r2SCAN predicts that the (010) surface plane of monoclinic ScPdAu<sub>4</sub> [C2/m] (4.3 Å thick) has a γ<sub>surf</sub> of 1.2 J/m². HISS+SOC predicts that the (110) surface plane of tetragonal MoPt<sub>2</sub>Ag [P4/mmm] (7.9 Å thick) (remark: doubtful: it includes the strain energy of another functional's geometry) has a γ<sub>surf</sub> of 2.2 J/m². r2SCAN gives orthorhombic Ba<sub>2</sub>CdP<sub>2</sub> [Ibam] an average electron effective mass of 0.49 m₀. rVV10 gives a nanosheet of monoclinic TaOI<sub>2</sub> [C2/m] (2 layers thick) an electron affinity of 4.2 eV. SCAN+rVV10 gives monoclinic NaBaScSi<sub>2</sub>O<sub>7</sub> [P2<sub>1</sub>/m] (remark: doubtful: it includes the strain energy of another functional's geometry) a formation energy from the elements of -3.3 eV per atom. PBEsol predicts that the (010) surface plane of monoclinic NaNiO<sub>2</sub> [P2<sub>1</sub>/c] (13.5 Å thick) has a maximum local spin moment of 1.242 Bohr magnetons. PBEsol predicts that the neutral point defect Cr<sub>Fe</sub> in tetragonal CrFeCo<sub>2</sub> [I-4m2] (32-atom host supercell) (remark: doubtful) has a density of electronic states g(E) within roughly 0.4 eV on either side of the Fermi level of 1.272 states/eV per atom, an electron spin polarization in an energy window around E<sub>F</sub> of -14.47 %, a total spin magnetic moment of the cell of 14.53 Bohr magnetons and a maximum local spin moment of 1.893 Bohr magnetons. r2SCAN gives the neutral point defect In<sub>Te</sub> in trigonal In<sub>2</sub>Te [P-3m1] (54-atom host supercell) a density of electronic states g(E) within roughly 0.4 eV on either side of the Fermi level of 0.284 states/eV per atom. r2SCAN predicts that Mn substituting for Si in Ge3Si [R-3] (1 in 16) has a substitution energy of 0.4 eV. sX-LDA gives the (110) surface plane of tetragonal Al<sub>2</sub>SbBi [I-42d] (17.7 Å thick) a VBM depth below vacuum of 4.9 eV. r2SCAN predicts that cubic TiCu<sub>5</sub> [F-43m] has a density of electronic states g(E) within roughly 0.4 eV on either side of the Fermi level of 0.564 states/eV per atom, an isotropic shear modulus μ (Hill approximation) of 68.36 GPa, an E<sub>Hill</sub> of 179.2 GPa, an elastic stiffness constant C<sub>11</sub> of 234.3 GPa, an elastic stiffness constant C<sub>12</sub> of 119.9 GPa and an elastic stiffness constant C<sub>44</sub> of 76.99 GPa. r2SCAN predicts that N substituting for O (site 2 of 4) in Sc2ZnO4 [R3m] (1 in 16) has a substitution energy of 5.7 eV.